{"compound": "amorphous In-Ga oxide (In:Ga = 2:1)", "system": "O atom (bonded to 3 Ga; 3.92 Å from the defect) at interstitial H (charge -1; as H on metal; nearest metals In at 1.7 Å, In at 2.7 Å, In at 2.9 Å, In at 3.3 Å and In at 3.4 Å)", "method": "DFT-r2SCAN", "remark": "not checked against measurements; a learned potential made the glass; usually not the lowest form at this charge; includes a lasting rearrangement of the glass; without the cell's charged background, about 0.2 eV higher per unit of positive charge; with the core hole its sign may differ", "ΔE_B(O 1s, initial state) with respect to the pristine-film O average [eV]": 0.16, "initial-state contribution to the O 1s binding energy shift, referenced to the same atom with no defect present [eV]": -0.30}
{"compound": "amorphous In-Ga-Zn-O (In:Ga:Zn = 1:2:1)", "system": "O atom (bonded to 2 In and 1 Ga; to 1 In, 1 Ga and 1 Zn without the defect; 2.54 Å from the defect) at interstitial H (charge -1; as H on metal; nearest metals Ga at 1.6 Å, In at 2.1 Å, Zn at 2.9 Å, Zn at 3.4 Å and Zn at 3.4 Å)", "method": "DFT-r2SCAN", "remark": "not checked against measurements; a learned potential made the glass; usually not the lowest form at this charge; includes a lasting rearrangement of the glass; without the cell's charged background, about 0.2 eV higher per unit of positive charge; with the core hole its sign may differ", "ΔE_B(O 1s, initial state) with respect to the pristine-film O average [eV]": -0.87, "initial-state contribution to the O 1s binding energy shift, referenced to the same atom with no defect present [eV]": -0.34}
{"compound": "amorphous indium zinc oxide with an atomic In:Zn ratio of 1:2", "system": "O atom (bonded to 5 Zn; 2.76 Å from the defect) at an O vacancy (charge +2; the missing O was bonded to 1 In and 3 Zn; nearest metals Zn at 1.9 Å, Zn at 2.3 Å, In at 2.3 Å, Zn at 2.6 Å and Zn at 2.9 Å)", "method": "DFT-r2SCAN", "remark": "not checked against measurements; a learned potential made the glass; without the cell's charged background, about 0.2 eV higher per unit of positive charge; with the core hole its sign may differ", "ΔE_B(O 1s, initial state) with respect to the pristine-film O average [eV]": 0.18, "initial-state contribution to the O 1s binding energy shift, referenced to the same atom with no defect present [eV]": -0.38}
{"compound": "amorphous In-Ga-Zn oxide (In:Ga:Zn = 5:1:3)", "system": "O atom (bonded to 2 In and 2 Zn; 2.80 Å from the defect) at an O vacancy (charge 0; the missing O was bonded to 2 In, 1 Ga and 1 Zn; nearest metals In at 1.7 Å, In at 1.9 Å, Zn at 2.6 Å, Ga at 3.2 Å and Ga at 3.3 Å)", "method": "DFT-r2SCAN", "remark": "not checked against measurements; a learned potential made the glass; with the core hole its sign may differ", "ΔE_B(O 1s, initial state) with respect to the pristine-film O average [eV]": 0.08, "initial-state contribution to the O 1s binding energy shift, referenced to the same atom with no defect present [eV]": -0.08}
{"compound": "amorphous In-Ga-Zn oxide (In:Ga:Zn = 2:3:1)", "system": "O atom (bonded to 1 Ga and 2 Zn; 2.87 Å from the defect) at an O vacancy (charge +2; the missing O was bonded to 2 In and 2 Zn; nearest metals In at 1.8 Å, Zn at 2.0 Å, Zn at 2.3 Å, In at 3.0 Å and Ga at 3.3 Å)", "method": "DFT-r2SCAN", "remark": "not checked against measurements; a learned potential made the glass; without the cell's charged background, about 0.2 eV higher per unit of positive charge; with the core hole its sign may differ", "ΔE_B(O 1s, initial state) with respect to the pristine-film O average [eV]": -0.04, "initial-state contribution to the O 1s binding energy shift, referenced to the same atom with no defect present [eV]": 0.02}
{"compound": "amorphous indium zinc oxide with an atomic In:Zn ratio of 1:3", "system": "O atom (bonded to 1 In and 3 Zn; 3.77 Å from the defect) at an O vacancy (charge +2; the missing O was bonded to 4 Zn; nearest metals Zn at 1.8 Å, Zn at 1.9 Å, Zn at 2.0 Å, Zn at 2.1 Å and Zn at 3.0 Å)", "method": "DFT-r2SCAN", "remark": "not checked against measurements; a learned potential made the glass; without the cell's charged background, about 0.2 eV higher per unit of positive charge; with the core hole its sign may differ", "ΔE_B(O 1s, initial state) with respect to the pristine-film O average [eV]": 0.25, "initial-state contribution to the O 1s binding energy shift, referenced to the same atom with no defect present [eV]": 0.52}
{"compound": "amorphous In-Ga-Zn-O (In:Ga:Zn = 2:1:3)", "system": "O atom (bonded to 3 In and 1 Zn; 3.81 Å from the defect) at an O vacancy holding one H (charge +1; as H on metal; the missing O was bonded to 2 In and 2 Zn; nearest metals Zn at 2.0 Å, In at 2.1 Å, In at 2.4 Å, Zn at 2.5 Å and Zn at 3.5 Å)", "method": "DFT-r2SCAN", "remark": "not checked against measurements; a learned potential made the glass; without the cell's charged background, about 0.2 eV higher per unit of positive charge; with the core hole its sign may differ", "ΔE_B(O 1s, initial state) with respect to the pristine-film O average [eV]": 0.19, "initial-state contribution to the O 1s binding energy shift, referenced to the same atom with no defect present [eV]": 0.24}
{"compound": "Ga2O3 in the amorphous state", "system": "O atom (bonded to 3 Ga; 3.81 Å from the defect) at an O vacancy holding two H (charge +2; as one H on metal and a hydroxyl; the missing O was bonded to 3 Ga; nearest metals Ga at 1.9 Å, Ga at 2.3 Å, Ga at 2.5 Å, Ga at 2.7 Å and Ga at 2.9 Å)", "method": "DFT-r2SCAN", "remark": "not checked against measurements; a learned potential made the glass; without the cell's charged background, about 0.2 eV higher per unit of positive charge; with the core hole its sign may differ", "ΔE_B(O 1s, initial state) with respect to the pristine-film O average [eV]": -0.22, "initial-state contribution to the O 1s binding energy shift, referenced to the same atom with no defect present [eV]": -0.08}
{"compound": "amorphous In-Ga oxide (In:Ga = 1:2)", "system": "O atom (bonded to 3 In and 1 Ga; 3.70 Å from the defect) at interstitial H (charge -1; as H on metal; nearest metals Ga at 1.7 Å, In at 1.9 Å, Ga at 3.1 Å, Ga at 3.2 Å and In at 3.2 Å)", "method": "DFT-r2SCAN", "remark": "not checked against measurements; a learned potential made the glass; usually not the lowest form at this charge; includes a lasting rearrangement of the glass; without the cell's charged background, about 0.2 eV higher per unit of positive charge; with the core hole its sign may differ", "ΔE_B(O 1s, initial state) with respect to the pristine-film O average [eV]": 0.15, "initial-state contribution to the O 1s binding energy shift, referenced to the same atom with no defect present [eV]": 0.04}
{"compound": "InGaZnO4 in a low-density amorphous state at 4.75 g/cm³", "system": "O atom (neighbours Ga at 1.88 Å (which has 4 O), In at 2.10 Å (5 O), In at 2.14 Å (5 O); 3.61 Å from the defect) at an O vacancy holding one H (charge -1; as H on metal; the missing O was bonded to 2 In, 1 Ga and 1 Zn; nearest metals In at 1.7 Å, Ga at 2.0 Å, In at 2.4 Å, Zn at 2.7 Å and Zn at 3.4 Å)", "method": "DFT-r2SCAN", "remark": "not checked against measurements; a learned potential made the glass; it may ionize in a larger cell; metals trap two of the electrons, and in HSE06 such forms are almost never as stable as charge +1; without the cell's charged background, about 0.2 eV higher per unit of positive charge; with the core hole its sign may differ", "ΔE_B(O 1s, initial state) with respect to the pristine-film O average [eV]": -0.15, "initial-state contribution to the O 1s binding energy shift, referenced to the same atom with no defect present [eV]": -0.47}
{"compound": "amorphous indium zinc oxide with an atomic In:Zn ratio of 1:1", "system": "O atom (bonded to 2 In and 2 Zn; to 1 In and 2 Zn without the defect; 3.68 Å from the defect) at interstitial H (charge +1; as a hydroxyl; nearest metals Zn at 2.5 Å, In at 2.6 Å, In at 2.6 Å, In at 2.7 Å and In at 3.1 Å)", "method": "DFT-r2SCAN", "remark": "not checked against measurements; a learned potential made the glass; includes a lasting rearrangement of the glass; without the cell's charged background, about 0.2 eV higher per unit of positive charge; with the core hole its sign may differ", "ΔE_B(O 1s, initial state) with respect to the pristine-film O average [eV]": 0.03, "initial-state contribution to the O 1s binding energy shift, referenced to the same atom with no defect present [eV]": 0.84}
{"compound": "amorphous In-Ga-Zn-O (In:Ga:Zn = 1:3:6)", "system": "O atom (bonded to 1 Ga and 3 Zn; 3.66 Å from the defect) at an O vacancy (charge 0; the missing O was bonded to 1 In, 1 Ga and 2 Zn; nearest metals In at 1.6 Å, Ga at 1.9 Å, Zn at 2.1 Å, Zn at 2.1 Å and Zn at 3.5 Å)", "method": "DFT-r2SCAN", "remark": "not checked against measurements; a learned potential made the glass; with the core hole its sign may differ", "ΔE_B(O 1s, initial state) with respect to the pristine-film O average [eV]": -0.45, "initial-state contribution to the O 1s binding energy shift, referenced to the same atom with no defect present [eV]": 0.06}
{"compound": "amorphous In-Ga-Zn-O (In:Ga:Zn = 4:1:1)", "system": "O atom (bonded to 3 In and 1 Ga; 3.18 Å from the defect) at an O vacancy holding one H (charge +1; as H on metal; the missing O was bonded to 3 In; nearest metals In at 2.1 Å, In at 2.2 Å, In at 2.9 Å, In at 3.7 Å and In at 3.7 Å)", "method": "DFT-r2SCAN", "remark": "not checked against measurements; a learned potential made the glass; without the cell's charged background, about 0.2 eV higher per unit of positive charge; with the core hole its sign may differ", "ΔE_B(O 1s, initial state) with respect to the pristine-film O average [eV]": 0.19, "initial-state contribution to the O 1s binding energy shift, referenced to the same atom with no defect present [eV]": -0.06}
{"compound": "amorphous In-Ga-Zn-O (In:Ga:Zn = 5:1:6)", "system": "O atom (bonded to 2 In and 1 Zn; 3.10 Å from the defect) at an O vacancy with one H 2.5 Å away (charge -1; as H on metal; the missing O was bonded to 3 In; the metals nearest to the vacant site are In at 1.9 Å, In at 2.2 Å, In at 2.4 Å, In at 2.5 Å and Ga at 3.6 Å)", "method": "DFT-r2SCAN", "remark": "not checked against measurements; a learned potential made the glass; it may ionize in a larger cell; metals trap two of the electrons, and in HSE06 such forms are almost never as stable as charge +1; includes a lasting rearrangement of the glass; without the cell's charged background, about 0.2 eV higher per unit of positive charge; with the core hole its sign may differ", "ΔE_B(O 1s, initial state) with respect to the pristine-film O average [eV]": -0.42, "initial-state contribution to the O 1s binding energy shift, referenced to the same atom with no defect present [eV]": 0.04}
{"compound": "amorphous gallium zinc oxide with an atomic Ga:Zn ratio of 5:1", "system": "O atom (bonded to 3 Ga; 2.72 Å from the defect) at an O vacancy holding two H (charge 0; as two H on metals; the missing O was bonded to 3 Ga; nearest metals Ga at 1.7 Å, Ga at 1.9 Å, Ga at 2.1 Å, Zn at 2.9 Å and Ga at 3.0 Å)", "method": "DFT-r2SCAN", "remark": "not checked against measurements; a learned potential made the glass; with the core hole its sign may differ", "ΔE_B(O 1s, initial state) with respect to the pristine-film O average [eV]": 0.22, "initial-state contribution to the O 1s binding energy shift, referenced to the same atom with no defect present [eV]": 0.01}
{"compound": "amorphous In-Ga-Zn-O (In:Ga:Zn = 2:1:1)", "system": "O atom (bonded to 3 In and 1 Ga; 3.14 Å from the defect) at interstitial H (charge -1; as H on metal; nearest metals In at 1.8 Å, In at 2.7 Å, Zn at 2.8 Å, Zn at 2.9 Å and Zn at 3.5 Å)", "method": "DFT-r2SCAN", "remark": "not checked against measurements; a learned potential made the glass; usually not the lowest form at this charge; without the cell's charged background, about 0.2 eV higher per unit of positive charge; with the core hole its sign may differ", "ΔE_B(O 1s, initial state) with respect to the pristine-film O average [eV]": 0.27, "initial-state contribution to the O 1s binding energy shift, referenced to the same atom with no defect present [eV]": -0.12}
{"compound": "amorphous indium zinc oxide with an atomic In:Zn ratio of 2:1", "system": "O atom (bonded to 3 In and 1 Zn; 3.22 Å from the defect) at an O vacancy holding one H (charge +1; as H on metal; the missing O was bonded to 4 In; nearest metals In at 1.9 Å, In at 2.1 Å, In at 2.4 Å, In at 2.6 Å and In at 3.3 Å)", "method": "DFT-r2SCAN", "remark": "not checked against measurements; a learned potential made the glass; without the cell's charged background, about 0.2 eV higher per unit of positive charge; with the core hole its sign may differ", "ΔE_B(O 1s, initial state) with respect to the pristine-film O average [eV]": 0.01, "initial-state contribution to the O 1s binding energy shift, referenced to the same atom with no defect present [eV]": 0.04}
{"compound": "amorphous In-Ga-Zn-O (In:Ga:Zn = 1:3:2)", "system": "O atom (bonded to 1 In, 2 Ga and 1 Zn; to 2 Ga and 1 Zn without the defect; 3.31 Å from the defect) at an O vacancy (charge 0; the missing O was bonded to 2 Ga and 1 Zn; nearest metals Ga at 1.7 Å, Ga at 1.7 Å, Zn at 2.8 Å, Ga at 3.2 Å and Ga at 3.3 Å)", "method": "DFT-r2SCAN", "remark": "not checked against measurements; a learned potential made the glass; with the core hole its sign may differ", "ΔE_B(O 1s, initial state) with respect to the pristine-film O average [eV]": 0.04, "initial-state contribution to the O 1s binding energy shift, referenced to the same atom with no defect present [eV]": 0.20}
{"compound": "amorphous indium gallium oxide with an atomic In:Ga ratio of 1:5", "system": "O atom (bonded to 1 In and 2 Ga; 3.02 Å from the defect) at an O vacancy holding two H (charge +2; as one H on metal and a hydroxyl; the missing O was bonded to 3 Ga; nearest metals Ga at 1.8 Å, Ga at 2.1 Å, Ga at 2.1 Å, Ga at 3.1 Å and Ga at 3.6 Å)", "method": "DFT-r2SCAN", "remark": "not checked against measurements; a learned potential made the glass; without the cell's charged background, about 0.2 eV higher per unit of positive charge; with the core hole its sign may differ", "ΔE_B(O 1s, initial state) with respect to the pristine-film O average [eV]": 0.16, "initial-state contribution to the O 1s binding energy shift, referenced to the same atom with no defect present [eV]": 0.28}
{"compound": "amorphous indium zinc oxide with an atomic In:Zn ratio of 5:1", "system": "O atom (bonded to 3 In; to 4 In without the defect; 2.87 Å from the defect) at interstitial H (charge -1; as a hydroxyl; nearest metals In at 2.6 Å, In at 2.6 Å, In at 2.7 Å, Zn at 2.9 Å and In at 2.9 Å)", "method": "DFT-r2SCAN", "remark": "not checked against measurements; a learned potential made the glass; it may ionize in a larger cell; metals trap two of the electrons, and in HSE06 such forms are almost never as stable as charge +1; includes a lasting rearrangement of the glass; without the cell's charged background, about 0.2 eV higher per unit of positive charge; with the core hole its sign may differ", "ΔE_B(O 1s, initial state) with respect to the pristine-film O average [eV]": -0.07, "initial-state contribution to the O 1s binding energy shift, referenced to the same atom with no defect present [eV]": -0.24}
{"compound": "amorphous In-Ga-Zn oxide (In:Ga:Zn = 3:2:1)", "system": "O atom (bonded to 1 In and 2 Ga; 2.77 Å from the defect) at an O vacancy (charge 0; the missing O was bonded to 2 In and 1 Ga; nearest metals In at 1.7 Å, In at 1.9 Å, Ga at 2.6 Å, Ga at 3.1 Å and Ga at 3.4 Å)", "method": "DFT-r2SCAN", "remark": "not checked against measurements; a learned potential made the glass; with the core hole its sign may differ", "ΔE_B(O 1s, initial state) with respect to the pristine-film O average [eV]": 0.56, "initial-state contribution to the O 1s binding energy shift, referenced to the same atom with no defect present [eV]": 0.03}
{"compound": "amorphous gallium zinc oxide with an atomic Ga:Zn ratio of 2:1", "system": "O atom (bonded to 2 Ga and 1 Zn; 3.33 Å from the defect) at interstitial H (charge -1; as H on metal; nearest metals Ga at 1.6 Å, Zn at 1.8 Å, Ga at 3.0 Å, Ga at 3.1 Å and Ga at 3.2 Å)", "method": "DFT-r2SCAN", "remark": "not checked against measurements; a learned potential made the glass; usually not the lowest form at this charge; includes a lasting rearrangement of the glass; without the cell's charged background, about 0.2 eV higher per unit of positive charge; with the core hole its sign may differ", "ΔE_B(O 1s, initial state) with respect to the pristine-film O average [eV]": 0.19, "initial-state contribution to the O 1s binding energy shift, referenced to the same atom with no defect present [eV]": 0.35}
{"compound": "amorphous gallium zinc oxide with an atomic Ga:Zn ratio of 1:1", "system": "O atom (bonded to 1 Ga and 2 Zn; 2.60 Å from the defect) at interstitial H (charge -1; as a hydroxyl; nearest metals Zn at 2.4 Å, Zn at 2.5 Å, Ga at 2.6 Å, Ga at 2.7 Å and Zn at 2.7 Å)", "method": "DFT-r2SCAN", "remark": "not checked against measurements; a learned potential made the glass; metals trap two of the electrons; includes a lasting rearrangement of the glass; without the cell's charged background, about 0.2 eV higher per unit of positive charge; with the core hole its sign may differ", "ΔE_B(O 1s, initial state) with respect to the pristine-film O average [eV]": -0.71, "initial-state contribution to the O 1s binding energy shift, referenced to the same atom with no defect present [eV]": -0.75}
{"compound": "amorphous In-Ga-Zn-O (In:Ga:Zn = 1:1:4)", "system": "O atom (bonded to 1 In and 3 Zn; to 2 In and 2 Zn without the defect; 3.28 Å from the defect) at an O vacancy (charge +2; the missing O was bonded to 2 In and 2 Zn; nearest metals Zn at 2.2 Å, Zn at 2.2 Å, Ga at 2.7 Å, In at 2.8 Å and In at 2.9 Å)", "method": "DFT-r2SCAN", "remark": "not checked against measurements; a learned potential made the glass; without the cell's charged background, about 0.2 eV higher per unit of positive charge; with the core hole its sign may differ", "ΔE_B(O 1s, initial state) with respect to the pristine-film O average [eV]": -0.39, "initial-state contribution to the O 1s binding energy shift, referenced to the same atom with no defect present [eV]": -0.04}
{"compound": "amorphous In-Ga-Zn-O (In:Ga:Zn = 1:1:2)", "system": "O atom (bonded to 1 In, 1 Ga and 1 Zn; 2.78 Å from the defect) at an O vacancy with one H 3.4 Å away (charge -1; as H on metal; the missing O was bonded to 1 Ga and 3 Zn; the metals nearest to the vacant site are Zn at 1.5 Å, Ga at 1.6 Å, Zn at 2.8 Å, Zn at 3.3 Å and Zn at 3.4 Å)", "method": "DFT-r2SCAN", "remark": "not checked against measurements; a learned potential made the glass; metals trap two of the electrons, and in HSE06 such forms are almost never as stable as charge +1; without the cell's charged background, about 0.2 eV higher per unit of positive charge; with the core hole its sign may differ", "ΔE_B(O 1s, initial state) with respect to the pristine-film O average [eV]": -0.11, "initial-state contribution to the O 1s binding energy shift, referenced to the same atom with no defect present [eV]": 0.28}
{"compound": "amorphous indium gallium oxide with an atomic In:Ga ratio of 1:1", "system": "O atom (bonded to 2 In and 2 Ga; 3.55 Å from the defect) at an O vacancy holding two H (charge 0; as two H on metals; the missing O was bonded to 2 In and 2 Ga; nearest metals Ga at 2.2 Å, Ga at 2.2 Å, In at 2.3 Å, In at 2.8 Å and In at 3.4 Å)", "method": "DFT-r2SCAN", "remark": "not checked against measurements; a learned potential made the glass; with the core hole its sign may differ", "ΔE_B(O 1s, initial state) with respect to the pristine-film O average [eV]": 0.53, "initial-state contribution to the O 1s binding energy shift, referenced to the same atom with no defect present [eV]": 0.08}
{"compound": "amorphous In-Ga-Zn oxide (In:Ga:Zn = 3:1:1)", "system": "O atom (bonded to 3 In and 1 Ga; 2.57 Å from the defect) at interstitial H (charge -1; as H on metal; nearest metals In at 1.8 Å, In at 2.3 Å, In at 2.7 Å, In at 3.0 Å and Ga at 3.2 Å)", "method": "DFT-r2SCAN", "remark": "not checked against measurements; a learned potential made the glass; usually not the lowest form at this charge; without the cell's charged background, about 0.2 eV higher per unit of positive charge; with the core hole its sign may differ", "ΔE_B(O 1s, initial state) with respect to the pristine-film O average [eV]": 0.39, "initial-state contribution to the O 1s binding energy shift, referenced to the same atom with no defect present [eV]": -0.30}
{"compound": "amorphous In-Ga-Zn oxide (In:Ga:Zn = 1:4:1)", "system": "O atom (neighbours Ga at 1.96 Å (which has 4 O), Ga at 1.96 Å (4 O), In at 2.19 Å (5 O), Zn at 2.21 Å (5 O); 3.25 Å from the defect) at interstitial H (charge -1; as H on metal; nearest metals In at 1.8 Å, In at 3.0 Å, Ga at 3.1 Å, Ga at 3.2 Å and Ga at 3.2 Å)", "method": "DFT-r2SCAN", "remark": "not checked against measurements; a learned potential made the glass; usually not the lowest form at this charge; includes a lasting rearrangement of the glass; without the cell's charged background, about 0.2 eV higher per unit of positive charge; with the core hole its sign may differ", "ΔE_B(O 1s, initial state) with respect to the pristine-film O average [eV]": 0.45, "initial-state contribution to the O 1s binding energy shift, referenced to the same atom with no defect present [eV]": 0.74}
{"compound": "amorphous indium zinc oxide with an atomic In:Zn ratio of 1:5", "system": "O atom (bonded to 1 In and 3 Zn; 3.51 Å from the defect) at an O vacancy holding two H (charge +2; as one H on metal and a hydroxyl; the missing O was bonded to 2 In and 2 Zn; nearest metals Zn at 1.9 Å, Zn at 1.9 Å, In at 2.6 Å, In at 2.9 Å and Zn at 3.3 Å)", "method": "DFT-r2SCAN", "remark": "not checked against measurements; a learned potential made the glass; without the cell's charged background, about 0.2 eV higher per unit of positive charge; with the core hole its sign may differ", "ΔE_B(O 1s, initial state) with respect to the pristine-film O average [eV]": -0.01, "initial-state contribution to the O 1s binding energy shift, referenced to the same atom with no defect present [eV]": 0.07}
{"compound": "amorphous gallium zinc oxide with an atomic Ga:Zn ratio of 1:5", "system": "O atom (bonded to 1 Ga and 2 Zn; 2.82 Å from the defect) at an O vacancy with one H 2.3 Å away (charge -1; as H on metal; the missing O was bonded to 2 Ga and 1 Zn; the metals nearest to the vacant site are Ga at 1.6 Å, Ga at 1.8 Å, Zn at 2.5 Å, Zn at 2.9 Å and Zn at 3.3 Å)", "method": "DFT-r2SCAN", "remark": "not checked against measurements; a learned potential made the glass; metals trap two of the electrons, and in HSE06 such forms are almost never as stable as charge +1; without the cell's charged background, about 0.2 eV higher per unit of positive charge; with the core hole its sign may differ", "ΔE_B(O 1s, initial state) with respect to the pristine-film O average [eV]": -0.48, "initial-state contribution to the O 1s binding energy shift, referenced to the same atom with no defect present [eV]": -0.30}